First-principles data

r2SCAN+rVV10 gives monolayer MoTe2 on In(001) a unrelaxed work of separation of 0.424 J/m², a spacing of 3.37 Å, a work function of the contact of 4.03 eV and a change of vacuum level on adding the sheet of 0.142 eV.